Calculated properties

## a free-standing (011) film of 4 cation layers cut from polar orthorhombic (Pmn21) HfO2, indexed on a 3.4 × 5.1 × 3.8 Å cell, bare, faces named by its polarization as cut
r2SCAN+rVV10 results
remark: not checked against measurements; the film left that phase as it relaxed, and what it became depends on the search
slab energy in excess of the bulk crystal divided by the total area of both surfaces: 1.273 J/m2
ΔE$_{tot}$ w.r.t. the bulk P21/c phase: 541.5 meV per cation
vacuum level difference between the polar faces (positive minus negative): 0.00 eV